Relaxed structures from a DFT study of a proton bound to N at the 180° domain wall on (21-30) in wurtzite AlN

They can include metastable forms and reference structures, such as a clean host or a free molecule. Learned potentials proposed many of the starting structures, and made any amorphous part.

The defect with the wall at one place (Al162HN162, charge +1), relaxed in r2SCAN+rVV10:
325
Lattice="14.9181 0 0 0 8.2116 0 -0.0002 2.931 27.5021" pbc="T T T"
N 2.644 0.24 0.376
N 7.619 0.24 0.377
N 12.591 0.239 0.376
Al 4.558 0.251 0.381
Al 9.533 0.252 0.382
Al 14.505 0.251 0.381
N 0.157 1.983 0.715
Al 2.072 1.97 0.717
N 5.13 1.982 0.714
Al 7.045 1.97 0.717
N 10.105 1.983 0.716
Al 12.02 1.97 0.718
N 2.64 5.526 1.398
Al 4.561 5.528 1.403
N 7.615 5.527 1.398
Al 9.535 5.529 1.405
N 12.588 5.526 1.399
Al 14.507 5.528 1.405
N 0.172 7.278 1.713
Al 2.057 7.272 1.701
N 5.144 7.277 1.71
Al 7.031 7.272 1.7
N 10.118 7.278 1.712
Al 12.005 7.271 1.702
N 2.655 2.589 2.39
Al 4.545 2.587 2.381
N 7.629 2.589 2.389
Al 9.519 2.588 2.383
N 12.601 2.589 2.391
Al 14.491 2.587 2.384
N 0.169 4.341 2.731
Al 2.06 4.345 2.721
N 5.142 4.34 2.727
Al 7.034 4.345 2.719
N 10.116 4.34 2.729
Al 12.007 4.345 2.721
N 2.651 7.865 3.402
Al 4.547 7.867 3.4
N 7.625 7.866 3.4
Al 9.521 7.868 3.403
N 12.597 7.865 3.403
Al 14.493 7.868 3.405
N 0.165 1.414 3.744
Al 2.062 1.411 3.74
N 5.138 1.413 3.74
Al 7.036 1.411 3.737
N 10.111 1.414 3.742
Al 12.009 1.411 3.74
N 2.651 4.929 4.421
Al 4.548 4.93 4.415
N 7.625 4.93 4.418
Al 9.522 4.93 4.418
N 12.598 4.929 4.422
Al 14.494 4.93 4.421
Al 7.037 6.69 4.746
N 0.165 6.69 4.759
Al 2.063 6.69 4.751
N 5.138 6.689 4.751
N 10.112 6.69 4.755
Al 12.01 6.69 4.751
N 2.651 1.998 5.437
Al 4.549 1.998 5.426
N 7.625 1.999 5.433
Al 9.523 1.998 5.429
N 12.598 1.998 5.437
Al 14.495 1.998 5.432
N 0.165 3.757 5.779
Al 2.062 3.757 5.769
N 5.138 3.756 5.77
Al 7.036 3.758 5.764
N 10.112 3.757 5.774
Al 12.009 3.758 5.77
Al 4.548 7.277 6.435
N 7.625 7.277 6.445
Al 9.523 7.277 6.442
Al 14.494 7.277 6.447
N 2.65 7.277 6.451
N 12.597 7.277 6.452
N 0.164 0.825 6.793
Al 2.061 0.825 6.783
N 5.137 0.823 6.784
Al 7.036 0.824 6.777
N 10.111 0.824 6.788
Al 12.009 0.825 6.784
N 2.65 4.344 7.47
Al 4.547 4.343 7.452
N 7.624 4.345 7.462
Al 9.522 4.344 7.458
N 12.597 4.343 7.47
Al 14.493 4.343 7.465
N 0.163 6.104 7.809
Al 2.06 6.103 7.798
N 5.138 6.102 7.791
Al 7.037 6.104 7.788
N 10.111 6.103 7.803
Al 12.008 6.103 7.798
N 2.649 1.412 8.485
Al 4.546 1.411 8.466
N 7.623 1.411 8.477
Al 9.522 1.412 8.472
N 12.597 1.411 8.485
Al 14.493 1.413 8.479
N 0.162 3.173 8.832
Al 2.06 3.171 8.818
N 5.136 3.169 8.812
Al 7.035 3.169 8.803
N 10.11 3.171 8.819
Al 12.007 3.17 8.815
N 2.649 6.688 9.502
Al 4.546 6.692 9.464
N 7.626 6.694 9.487
Al 9.521 6.694 9.485
N 12.592 6.687 9.503
Al 14.49 6.69 9.492
N 0.16 8.45 9.842
Al 2.058 8.45 9.83
N 5.135 8.445 9.826
Al 7.035 8.449 9.82
Al 12.006 8.45 9.83
N 10.11 8.451 9.834
N 2.654 3.759 10.522
Al 4.552 3.758 10.492
N 7.624 3.756 10.502
Al 9.517 3.756 10.501
N 12.584 3.759 10.522
Al 14.484 3.759 10.516
N 5.158 5.516 10.816
Al 7.052 5.514 10.823
Al 11.98 5.517 10.845
N 0.163 5.52 10.867
Al 2.06 5.515 10.851
N 10.084 5.519 10.855
N 2.649 9.037 11.533
Al 4.546 9.04 11.502
N 7.627 9.033 11.519
Al 9.518 9.033 11.518
N 12.587 9.038 11.535
Al 14.487 9.037 11.525
N 5.16 2.575 11.836
Al 7.053 2.579 11.842
N 0.162 2.587 11.882
Al 2.06 2.588 11.867
N 10.083 2.586 11.871
Al 11.98 2.582 11.863
N 2.715 6.126 12.525
Al 9.496 6.101 12.548
N 12.551 6.108 12.546
Al 14.43 6.137 12.511
Al 4.63 6.182 12.452
N 7.574 6.097 12.553
N 0.161 7.857 12.887
Al 2.059 7.863 12.884
N 5.156 7.902 12.884
Al 7.05 7.884 12.88
N 10.084 7.862 12.886
Al 11.978 7.869 12.881
Al 4.631 3.051 13.539
N 2.717 3.132 13.559
Al 14.428 3.117 13.555
N 7.575 3.175 13.564
Al 9.495 3.173 13.562
N 12.551 3.161 13.563
Al 2.897 4.925 13.898
N 4.981 4.93 13.906
Al 6.995 4.928 13.903
N 10.073 4.93 13.906
Al 11.967 4.926 13.901
N 14.842 4.931 13.916
H 0.933 4.949 13.967
N 2.659 8.446 14.577
Al 4.551 8.438 14.595
Al 9.512 8.449 14.585
N 12.582 8.45 14.578
Al 14.477 8.44 14.586
N 7.629 8.453 14.577
N 0.166 1.991 14.911
Al 2.059 1.993 14.926
N 5.163 1.971 14.941
Al 7.048 1.986 14.942
N 10.087 1.997 14.918
Al 11.975 1.992 14.928
N 2.718 5.524 15.627
N 7.588 5.509 15.591
Al 9.492 5.52 15.609
N 12.546 5.518 15.607
Al 14.409 5.541 15.669
Al 4.615 5.558 15.734
N 0.15 7.259 15.907
Al 2.066 7.262 15.902
N 5.156 7.292 15.928
Al 7.073 7.281 15.921
N 10.065 7.27 15.919
Al 11.982 7.271 15.908
N 2.652 2.599 16.586
Al 4.567 2.603 16.608
N 7.617 2.59 16.605
Al 9.528 2.606 16.604
N 12.574 2.6 16.589
Al 14.49 2.613 16.59
N 0.157 4.345 16.923
Al 2.067 4.324 16.928
N 10.071 4.346 16.941
Al 11.982 4.325 16.939
N 5.159 4.322 16.966
Al 7.07 4.32 16.959
Al 0.257 7.878 17.696
N 2.172 7.861 17.675
Al 5.251 7.888 17.717
N 7.161 7.865 17.698
Al 10.193 7.877 17.706
N 12.108 7.864 17.681
Al 2.744 9.591 18.032
N 4.66 9.609 18.034
Al 7.726 9.596 18.05
N 9.637 9.611 18.034
Al 12.682 9.594 18.031
N 14.6 9.61 18.015
Al 0.258 4.941 18.72
N 2.177 4.936 18.697
Al 5.247 4.939 18.748
N 7.164 4.94 18.722
Al 10.191 4.942 18.732
N 12.112 4.936 18.704
Al 2.761 6.683 19.014
N 4.651 6.689 19.02
Al 7.739 6.687 19.036
N 9.62 6.693 19.032
Al 12.697 6.683 19.016
N 14.587 6.69 19.014
Al 0.268 10.212 19.696
N 2.16 10.212 19.694
Al 5.245 10.213 19.712
N 7.135 10.214 19.709
Al 10.221 10.212 19.71
N 12.11 10.212 19.7
Al 2.755 3.757 20.035
N 4.648 3.752 20.048
N 9.623 3.751 20.048
Al 12.7 3.758 20.037
N 14.592 3.754 20.033
Al 7.735 3.755 20.053
Al 0.268 7.279 20.718
N 2.166 7.276 20.704
Al 5.241 7.281 20.729
N 7.137 7.279 20.72
Al 10.218 7.281 20.731
N 12.114 7.278 20.71
N 14.599 9.038 21.048
Al 2.752 9.035 21.057
N 4.65 9.037 21.056
Al 7.728 9.036 21.068
N 9.626 9.038 21.058
Al 12.701 9.035 21.059
Al 0.268 4.341 21.735
N 2.164 4.341 21.725
Al 5.241 4.341 21.747
N 7.137 4.343 21.737
Al 10.217 4.342 21.744
N 12.113 4.342 21.729
Al 2.751 6.101 22.068
N 4.65 6.101 22.067
Al 7.726 6.102 22.077
N 9.625 6.101 22.07
Al 12.7 6.102 22.07
N 14.598 6.102 22.062
N 2.164 9.621 22.745
N 12.112 9.622 22.747
Al 0.266 9.621 22.75
Al 5.238 9.622 22.757
N 7.137 9.623 22.753
Al 10.213 9.622 22.757
Al 2.753 3.17 23.084
N 4.649 3.169 23.088
Al 7.728 3.171 23.091
N 9.625 3.17 23.088
Al 12.701 3.171 23.085
N 14.597 3.17 23.082
Al 0.268 6.688 23.761
N 2.165 6.686 23.757
Al 5.239 6.689 23.766
N 7.137 6.687 23.764
Al 10.214 6.689 23.767
N 12.112 6.686 23.759
Al 2.754 8.444 24.099
N 4.651 8.445 24.103
Al 7.728 8.444 24.104
N 9.625 8.446 24.104
Al 12.702 8.444 24.1
N 14.598 8.446 24.099
Al 0.269 3.755 24.783
N 2.16 3.759 24.773
Al 5.241 3.755 24.787
N 7.133 3.76 24.778
Al 10.216 3.755 24.787
N 12.107 3.759 24.775
Al 2.756 5.512 25.119
N 4.647 5.511 25.114
Al 7.73 5.513 25.123
N 9.621 5.511 25.115
Al 12.703 5.513 25.12
N 14.594 5.511 25.111
Al 0.272 9.04 25.801
N 2.158 9.033 25.79
Al 5.244 9.04 25.803
N 7.131 9.034 25.794
Al 10.219 9.04 25.804
N 12.105 9.033 25.792
Al 2.74 10.783 26.099
N 4.66 10.784 26.106
Al 7.715 10.783 26.101
N 9.635 10.785 26.107
Al 12.688 10.783 26.1
N 14.608 10.785 26.105
Al 0.257 6.13 26.785
N 2.172 6.117 26.787
Al 5.229 6.13 26.786
N 7.144 6.118 26.789
Al 10.204 6.13 26.787
N 12.119 6.117 26.788
Al 2.742 7.848 27.122
Al 7.717 7.848 27.124
Al 12.69 7.848 27.123
N 4.657 7.86 27.127
N 9.632 7.86 27.128
N 14.604 7.86 27.128
